* cubic Au3Cd in Pm-3m: r2SCAN magnetic moment 0.0 μB/atom